DFT results

An In atom (bonded to 5 O; to 4 O without the defect; 2.57 Å from the defect) at interstitial H (charge +1; as a hydroxyl; nearest metals Zn at 2.2 Å, Zn at 2.4 Å, In at 2.6 Å, Zn at 2.6 Å and Ga at 2.9 Å) in amorphous mixed oxide of indium, gallium and zinc in the atomic proportions 1:3:2 was studied in HSE06 on r²SCAN geometries (remark: such values missed their lab check, which had only other elements; a learned potential made the glass), where its ¹¹⁵In C_Q equals -233 MHz.

An In atom (with a share of the trapped electrons; neighbours O at 2.16, 2.22, 2.26 and 2.28 Å; nearest metal In at 2.87 Å; 1.91 Å from the defect) at an O vacancy with one H 2.3 Å away (charge -1; as H on metal; the missing O was bonded to 3 In; the metals nearest to the vacant site are In at 1.5 Å, In at 1.9 Å, In at 2.3 Å, In at 3.1 Å and In at 3.5 Å) in amorphous In-Ga-Zn oxide (In:Ga:Zn = 10:1:1) was studied in r²SCAN (remark: such values missed their lab check, which had only other elements; a learned potential made the glass; it may ionize in a larger cell; metals trap two of the electrons, and in HSE06 such forms are almost never as stable as charge +1; the sign means little, as η is near 1), where its ¹¹⁵In C_Q equals 320 MHz and its quadrupolar asymmetry equals 0.89.